First-principles data

TiMoN2 (titanium molybdenum nitride) in #12, (100) in-plane biaxial strain of +1.6%; DFT (PBEsol); longest distance from N to its first shell of neighbours 2.185 Å; strain normal to the (100) plane -1.126 %